Calculated properties

| crystal | space group | case | functional | remark | WF [eV] |
|---|---|---|---|---|---|
| molybdenum disulphide (MoS2) | - | Cl(S) in a sheet, x_Cl = 12.5% | DFT-LDA | doubtful | 4.34 |
| copper monotelluride (CuTe) | - | Cl(Te) in a sheet, x_Cl = 6.25% | DFT (PBEsol) | doubtful | 4.55 |
| tungsten disilicide (WSi2) | - | (001) slab, slab thickness of about 12 Å | r2SCAN meta-GGA | - | 4.59 |
| (10-10)-oriented AuAgSn2 surface | P-3m1 | 11.2 Å thick film | DFT-LDA | - | 4.56 |